MnPdNi2 in P4/mmm
functional: PBEsol
polycrystalline P-wave velocity: 5.759 km s⁻¹
v<sub>t</sub> (polycrystal): 3.153 km s⁻¹
elastic Debye temperature θ<sub>D</sub>: 457.2 K

CuMo<sub>2</sub>Ti in F-43m, #216
functional: EAM (force field)
polycrystalline P-wave velocity: 5.470 km s⁻¹
v<sub>t</sub> (polycrystal): 2.922 km s⁻¹
elastic Debye temperature θ<sub>D</sub>: 389.0 K

Ru4CuPtAl6 in No. 12
functional: PBEsol
polycrystalline P-wave velocity: 6.481 km s⁻¹
v<sub>t</sub> (polycrystal): 3.709 km s⁻¹
elastic Debye temperature θ<sub>D</sub>: 519.0 K

Tl<sub>2</sub>MgCa in Fm-3m, #225
functional: PBEsol
polycrystalline P-wave velocity: 2.980 km s⁻¹
v<sub>t</sub> (polycrystal): 1.668 km s⁻¹
elastic Debye temperature θ<sub>D</sub>: 188.2 K

WYBaKO<sub>6</sub> in F-43m, #216
functional: PET-OMAD-S (machine-learned potential)
polycrystalline P-wave velocity: 6.210 km s⁻¹
v<sub>t</sub> (polycrystal): 3.494 km s⁻¹
elastic Debye temperature θ<sub>D</sub>: 476.2 K

hcp Rb in P6<sub>3</sub>/mmc, #194
functional: PBEsol
polycrystalline P-wave velocity: 1.576 km s⁻¹
v<sub>t</sub> (polycrystal): 0.722 km s⁻¹
elastic Debye temperature θ<sub>D</sub>: 54.76 K
observed: Rb (Im-3m): longitudinal speed of sound = 1.43 km/s (298 K); Rb (bcc, Im-3m): transverse speed of sound = 770 m/s, Debye temperature = 56 K (low-temperature value)

full-Heusler GaFe<sub>2</sub>V
functional: PET-OMAD-S (machine-learned potential)
polycrystalline P-wave velocity: 6.720 km s⁻¹
v<sub>t</sub> (polycrystal): 3.710 km s⁻¹
elastic Debye temperature θ<sub>D</sub>: 549.4 K

Mo<sub>3</sub>TaCN in Cm, #8
functional: PBEsol
polycrystalline P-wave velocity: 6.258 km s⁻¹
v<sub>t</sub> (polycrystal): 3.080 km s⁻¹
elastic Debye temperature θ<sub>D</sub>: 445.5 K